Crystal; Symmetry; Case; Functional; Density of states within about 0.2 eV of the Fermi level [states/eV per atom]; Spin polarisation near the Fermi level [%]; Largest spin moment on one atom [μB]
VGeO4; Cmmm; (010) surface, 6.4 Å thick film; PBEsol; 0.220; 98.68; 0.985